DFT results

1. bare Mo(110) versus α-cristobalite SiO2(101) with 4.9 single silanols per nm², initial uptake of Mo(CO)6 with no inhibitor, under 10 Pa of precursor: transition-state theory on rev-vdW-DF2//r2SCAN+rVV10 (no better than guessing on published processes) (remark: this method missed its lab check on sticking probabilities; first steps on ideal surfaces, not a film's selectivity; this approach missed its lab check on selectivity; uptake on Mo(110) may be too high) log10 of the uptake rate on Mo(110) over that on hydroxylated cristobalite (150 °C) 15.5, log10 of the uptake rate on Mo(110) over that on hydroxylated cristobalite (250 °C) 13.3, log10 of the uptake rate on Mo(110) over that on hydroxylated cristobalite (350 °C) 11.7